Formula	Method	Remark	Result
In6WO12 (0001)/Mg2Sn (111)	r2SCAN+rVV10	-	work of separation 1.00 J m⁻²; shortest interfacial contact distance 1.96 Å; interface dipole (ID) 0.69 eV
CrB (010)/AlInAs2 (001) [zincblende (100)]	r2SCAN+rVV10	this method failed a lab check: work of separation	work of separation 2.21 J m⁻²
Hf (0001)/GdScO3 (110)	r2SCAN+rVV10	this method failed a lab check: work of separation	work of separation 2.50 J m⁻²
Pnma MoO3(100) on F-43m ZnS(110)	r2SCAN+rVV10	-	work of separation 0.30 J m⁻²; shortest interfacial contact distance 2.20 Å; interface dipole (ID) 0.36 eV
LiTa3O8 (110)/K2Se3 (100)	r2SCAN+rVV10	-	work of separation 0.87 J m⁻²; shortest interfacial contact distance 2.57 Å; interface dipole (ID) 1.42 eV
Fm-3m Rh2P(111) on P-3m1 ZrSe2(0001)	r2SCAN+rVV10	this method failed a lab check: work of separation	work of separation 1.23 J m⁻²
Ga2AsP (112) [zincblende (110)]/InGaP2 (100) [zincblende (110)], lattice match 4	r2SCAN+rVV10	-	work of separation 1.88 J m⁻²; shortest interfacial contact distance 2.35 Å; interfacial dipole step Δ_dip -0.13 eV
AlGaN2 (100) [wurtzite (11-20)]/TiO2 (101) (I4_1/amd)	r2SCAN+rVV10	-	work of separation 1.50 J m⁻²; shortest interfacial contact distance 1.74 Å; interface dipole (ID) 0.12 eV